DFT results

Within r2SCAN, intermetallic Cu₃Ni₃Cd₂ (No. 47) is found to have a ΘD (elastic) of 348.6 K.
Within PBEsol, Ni is found to have a ΘD (elastic) of 511.3 K. As measured, it has a Debye temperature of 450 K (low-temperature value).
Within HSE06, intermetallic NbNiMo₄ (No. 65) is found to have a ΘD (elastic) of 373.7 K.
Pb₂MgSi₂O₇ (No. 113) was studied in r2SCAN, where its ΘD (elastic) equals 350.6 K.
Pd₂AsTe (No. 187) was studied in HSE06, where its ΘD (elastic) equals 182.8 K.
Within r2SCAN, Cd₃SnPb₂As₃Sb₃ (No. 8) is found to have a ΘD (elastic) of 170.3 K.
Mo2IrCo (P4/mmm) was studied in PBEsol, where its ΘD (elastic) equals 474.5 K.
Within r2SCAN, intermetallic Ru₄ZnGa₅ (No. 123) (remark: doubtful) is found to have a ΘD (elastic) of 391.2 K.